Calculated properties

An O atom (bonded to 2 In and 1 Ga; 3.89 Å from the defect) at interstitial H (charge -1; as a hydroxyl; nearest metals Zn at 2.5 Å, In at 2.7 Å, In at 2.9 Å, Zn at 3.0 Å and In at 3.4 Å) in amorphous InGaZnO4 of low density (5.24 g/cm³) was studied in LAK on r²SCAN geometries (remark: such values missed their lab check; a learned potential made the glass; the structure isn't a minimum in HSE06; it may ionize in a larger cell; metals trap two of the electrons, and in HSE06 such forms are almost never as stable as charge +1), where its quadrupole coupling C_Q of ¹⁷O equals 5.97 MHz.